Computed values

PBEsol run on Si: silicon with 2 Sn added and 3 Si removed, structure 2ba9f5 finished: net change in energy since the start = -0.11 eV